Calculated properties

compound  symmetry  functional  calculated band gap [eV]
Zn3SeTe2  Imm2  r²SCAN  1.68
Sn2Pb2Se3Te  P4/mmm  HSE  0.00
tetragonal Pt6BiSb  I4mm, No. 107  GGA-PBEsol  0.00
cubic Ag3Hg  Pm-3m, No. 221  GGA-PBE  0.00